{"formula": "amorphous InGaZnO4 (a-InGaZnO4)", "case": "Zn atom (with a share of the trapped electrons; neighbours O at 1.94, 2.03 and 2.13 Å; nearest metal Zn at 2.48 Å; 6.02 Å from the defect) at interstitial H (charge -1; as a hydroxyl; nearest metals Zn at 2.3 Å, In at 2.4 Å, Zn at 2.4 Å, Zn at 2.5 Å and Zn at 2.8 Å)", "xc": "LAK on r²SCAN geometries", "remark": "such values missed their lab check; a learned potential made the glass; it may ionize in a larger cell; metals trap two of the electrons, and in HSE06 such forms are almost never as stable as charge +1; includes a lasting rearrangement of the glass", "⁶⁷Zn quadrupole coupling C_Q (eQV_zz/h) [MHz]": -21.5, "electric-field-gradient (EFG) asymmetry η": 0.69}
{"formula": "amorphous SiO2 surface bearing 4.1 OH groups per nm²", "case": "tris(dimethylamino)silane adsorbed on a full inhibitor layer of (dimethylamino)trimethylsilane (bound by SiMe3(NMe2) + H* → SiC3H9* + C2H7N; 2.8 per nm²), 1.45 nm² cell, gas at 10 Pa", "xc": "transition-state theory on rev-vdW-DF2//r²SCAN+rVV10", "remark": "not checked against measurements; one patch of a glass that a learned potential made; the slab has a lower form; with estimated vibrations", "log10 of the equilibrium fractional coverage of the molecular (non-dissociated) precursor state at 250 °C, ignoring its reactions": -9.8}